Computed values

α-quartz SiO2(10-10) with 7.6 vicinal silanols per nm², ordered monolayer of the aminosilane C22H49NSi (O-H* + R-SiMe2(NMe2) → O-SiMe2R* + HNMe2, R = octadecyl), 2.55 molecules per nm², 2 per cell | optB88-vdW on rev-vdW-DF2 geometries (remark: not checked against measurements) | energy change per molecule on reaction of the gas with the uncoated surface (negative if energy is released) -2.64 eV
Janus WSSe homobilayer with atomic sequence Se-W-S-S-W-Se and stacking sequence AbA BcB from bottom to top, out-of-plane pressure of 2 GPa, stacking labeled bottom to top, anions in uppercase | HSE06-D3(BJ) on r²SCAN+rVV10 geometries (remark: not checked against measurements) | potential step (top vacuum minus bottom vacuum) -88.0 mV
α-Al2O3 (space group R-3c), Cu_i center, total spin moment of 1 μB in the 0 charge state and 0 μB in the -1 charge state, with a metastable structure in the -1 charge state | r2SCAN (remark: one charge is never the lowest (negative U); this method missed its lab check) | charge-state transition level (0/-1) referenced to the VBM 6.45 eV | charge-state transition level (0/-1) under the CBM 0.70 eV
3C-SiC (space group F-43m), Fe_Si center, total magnetic moment 3 μB for q = +1 and 4 μB for q = 0 | DD-r²SCAN | charge-state transition level (+1/0) referenced to the VBM 0.69 eV | charge-state transition level (+1/0) under the CBM 1.91 eV
hexagonal La2O3 (space group P-3m1), (Si_La–H_i) defect complex, charge -2, C1 symmetry, local vibrational mode: the 5th highest of 5, mainly a stretch of O-Si | r2SCAN (remark: its lab check passed, but had no case like this; the structure may be metastable in r2SCAN) | Δω_harm (²⁸Si→³⁰Si at defect Si) -8.3 1/cm | harmonic wavenumber shift Δν for ¹⁸O-for-¹⁶O substitution at one oxygen atom 1.72 Å from the defect's silicon -20.5 1/cm
amorphous GaZnO_x (Ga/Zn = 5/1), Ga atom (bonded to 5 O; 3.78 Å from the defect) at an O vacancy holding one H (charge -1; as H on metal; the missing O was bonded to 3 Ga; nearest metals Ga at 1.9 Å, Ga at 2.0 Å, Ga at 2.5 Å, Ga at 2.9 Å and Zn at 3.0 Å) | LAK on r²SCAN geometries (remark: such values missed their lab check; a learned potential made the glass; metals trap two of the electrons; includes a lasting rearrangement of the glass; the sign means little, as η is near 1) | C_Q(⁷¹Ga) 15.1 MHz
gaseous C2HF5, name: pentafluoroethane | G0W0@ωB97X-D3(BJ)//ωB97X-D3(BJ) (remark: not checked against measurements) | electron binding energy of occupied level 9, numbered downward from the highest with degenerate levels taken together 21.2 eV | electron binding energy of occupied level 10, numbered downward from the highest with degenerate levels taken together 21.4 eV | electron binding energy of occupied level 11, numbered downward from the highest with degenerate levels taken together 23.5 eV | electron binding energy of occupied level 12, numbered downward from the highest with degenerate levels taken together 26.2 eV | electron binding energy of occupied level 13, numbered downward from the highest with degenerate levels taken together 39.0 eV | electron binding energy of occupied level 15, numbered downward from the highest with degenerate levels taken together 40.4 eV
the gas-phase oxygen transfer PtCl2(CO)2 + N2O → PtOCl2(CO)2 + N2 | r²SCAN-D4//ωB97X-D3(BJ) (remark: the same calculation in ωB97M-V missed its lab check on activation energies; a lower saddle may exist; strong spin-orbit coupling is left out; a far lower saddle may exist) | ΔH‡(298 K) relative to separated reactants on the triplet surface 282.3 kJ mol⁻¹